With r2SCAN, we obtain for RaCrS3 [P6_3/mmc, no. 194] a field gradient Vzz (S) of -6.92 ×10²¹ V/m², a field gradient's asymmetry (S) of 0.22, a quadrupole coupling size (S) of 11.6 MHz and a highest NQR line (S) of 5.85 MHz.